Ta4AuSiC2 [P-6m2] was studied in r2SCAN meta-GGA, where its principal EFG component Vzz at the C site equals -0.06 ×10²¹ V/m² and its η of the EFG at C equals 0.00.

PdPtAuIn [Pmmm] was studied in r2SCAN meta-GGA, where its principal EFG component Vzz at the Pt site equals -15.8 ×10²¹ V/m² and its η of the EFG at Pt equals 0.22.

Within r2SCAN meta-GGA, La2AuSi [P21/m] is found to have a principal EFG component Vzz at the Au site of 23.0 ×10²¹ V/m², a η of the EFG at Au of 0.24, an abs(CQ) for Au of 305 MHz and a highest zero-field quadrupole resonance frequency of the Au nuclei of 154 MHz.

ThAu2Si2 [I4/mmm] was studied in r2SCAN meta-GGA, where its principal EFG component Vzz at the Th site equals -0.37 ×10²¹ V/m², its abs(CQ) for Th equals 27.6 MHz, its highest zero-field quadrupole resonance frequency of the Th nuclei equals 8.29 MHz, its principal EFG component Vzz at the Au site equals -14.5 ×10²¹ V/m² and its η of the EFG at Au equals 0.00.

Within r2SCAN+rVV10, RbKAuSb [Ama2] is found to have a principal EFG component Vzz at the Au site of -49.1 ×10²¹ V/m², a η of the EFG at Au of 0.01, an abs(CQ) for Au of 649 MHz and a highest zero-field quadrupole resonance frequency of the Au nuclei of 324 MHz.

Within r2SCAN meta-GGA, YMgAu2Al2 [P-3m1] is found to have a principal EFG component Vzz at the Au site of 19.0 ×10²¹ V/m², a η of the EFG at Au of 0.00, an abs(CQ) for Au of 251 MHz and a highest zero-field quadrupole resonance frequency of the Au nuclei of 126 MHz.

Ca5AuZn4 [P4/mmm] was studied in r2SCAN meta-GGA, where its principal EFG component Vzz at the Au site equals -5.13 ×10²¹ V/m², its η of the EFG at Au equals 0.00, its abs(CQ) for Au equals 67.9 MHz and its highest zero-field quadrupole resonance frequency of the Au nuclei equals 33.9 MHz.

LaHfTaIr2 [I-4m2] was studied in r2SCAN meta-GGA, where its principal EFG component Vzz at the Ir site equals -21.7 ×10²¹ V/m², its η of the EFG at Ir equals 0.37, its abs(CQ) for Ir equals 428 MHz and its highest zero-field quadrupole resonance frequency of the Ir nuclei equals 219 MHz.

Within r2SCAN meta-GGA, LaSc2Zr [R3m] is found to have a principal EFG component Vzz at the La site of -14.5 ×10²¹ V/m², a η of the EFG at La of 0.00, an abs(CQ) for La of 72.5 MHz, a highest zero-field quadrupole resonance frequency of the La nuclei of 15.5 MHz, a principal EFG component Vzz at the Zr site of 10.6 ×10²¹ V/m² and a η of the EFG at Zr of 0.00.

ScPt2Cu [Pmmm] was studied in r2SCAN meta-GGA, where its principal EFG component Vzz at the Pt site equals -14.0 ×10²¹ V/m² and its η of the EFG at Pt equals 0.97.

Within r2SCAN meta-GGA, Mg5PtAu4 [P4/mmm] is found to have a principal EFG component Vzz at the Pt site of 2.78 ×10²¹ V/m² and a η of the EFG at Pt of 0.00.

Au2Zn4Ga [C2/m] was studied in r2SCAN meta-GGA, where its principal EFG component Vzz at the Au site equals -14.2 ×10²¹ V/m², its η of the EFG at Au equals 0.78, its abs(CQ) for Au equals 188 MHz and its highest zero-field quadrupole resonance frequency of the Au nuclei equals 103 MHz.

Hf3NiIr2ZnAl2 [Amm2] was studied in r2SCAN meta-GGA, where its principal EFG component Vzz at the Ir site equals 38.7 ×10²¹ V/m² and its η of the EFG at Ir equals 0.10.

Within r2SCAN meta-GGA, NiPt2Zn [Pmmm] is found to have a principal EFG component Vzz at the Pt site of 12.1 ×10²¹ V/m² and a η of the EFG at Pt of 0.05.

Within r2SCAN+rVV10, HgCN2 [P21/c] is found to have a principal EFG component Vzz at the Hg site of -59.2 ×10²¹ V/m², a η of the EFG at Hg of 0.12, an abs(CQ) for Hg of 554 MHz, a highest zero-field quadrupole resonance frequency of the Hg nuclei of 277 MHz, a principal EFG component Vzz at the C site of -4.00 ×10²¹ V/m² and a η of the EFG at C of 0.09.

Sc11Ir4Sn9 [Cmmm] was studied in r2SCAN meta-GGA, where its principal EFG component Vzz at the Ir site equals 24.7 ×10²¹ V/m², its η of the EFG at Ir equals 0.50, its abs(CQ) for Ir equals 488 MHz and its highest zero-field quadrupole resonance frequency of the Ir nuclei equals 254 MHz.

CsRb2IrBr6 [Pmmn] was studied in r2SCAN+rVV10, where its principal EFG component Vzz at the Ir site equals 1.13 ×10²¹ V/m², its η of the EFG at Ir equals 0.05, its abs(CQ) for Ir equals 22.3 MHz and its highest zero-field quadrupole resonance frequency of the Ir nuclei equals 11.2 MHz.

Within r2SCAN meta-GGA, Mg13Pt2 [P-1] is found to have a principal EFG component Vzz at the Pt site of 5.85 ×10²¹ V/m² and a η of the EFG at Pt of 0.60.

Ba8Pd3Au [R-3m] was studied in r2SCAN+rVV10, where its principal EFG component Vzz at the Au site equals -6.19 ×10²¹ V/m² and its η of the EFG at Au equals 0.00.

Ni2Rh2IrPt2 [C2/m] was studied in r2SCAN meta-GGA, where its principal EFG component Vzz at the Ir site equals -3.05 ×10²¹ V/m², its η of the EFG at Ir equals 0.84, its abs(CQ) for Ir equals 60.1 MHz, its highest zero-field quadrupole resonance frequency of the Ir nuclei equals 33.4 MHz, its principal EFG component Vzz at the Pt site equals 2.92 ×10²¹ V/m² and its η of the EFG at Pt equals 0.70.

Within r2SCAN meta-GGA, La6Rh2IrN [R3] is found to have a principal EFG component Vzz at the Ir site of -10.5 ×10²¹ V/m², a η of the EFG at Ir of 0.00, an abs(CQ) for Ir of 208 MHz and a highest zero-field quadrupole resonance frequency of the Ir nuclei of 104 MHz.

AgHgInF6 [P42nm] was studied in r2SCAN meta-GGA, where its principal EFG component Vzz at the Hg site equals 9.31 ×10²¹ V/m², its η of the EFG at Hg equals 0.11, its abs(CQ) for Hg equals 87.1 MHz and its highest zero-field quadrupole resonance frequency of the Hg nuclei equals 43.7 MHz.

Within r2SCAN meta-GGA, Rb3LiHg2F9 [P-3m1] is found to have a principal EFG component Vzz at the Hg site of 2.20 ×10²¹ V/m², a η of the EFG at Hg of 0.00, an abs(CQ) for Hg of 20.6 MHz and a highest zero-field quadrupole resonance frequency of the Hg nuclei of 10.3 MHz.

Within r2SCAN meta-GGA, BaAg3Au2 [P6/mmm] is found to have a principal EFG component Vzz at the Au site of -23.9 ×10²¹ V/m², a η of the EFG at Au of 0.00, an abs(CQ) for Au of 316 MHz and a highest zero-field quadrupole resonance frequency of the Au nuclei of 158 MHz.